Al2PAs (space group R3m), +2.4% shear deformation between [0001] and [1-100]; DFT-PBEsol (remark: without LO-TO splitting); top zone-centre optical mode: 416 cm^-1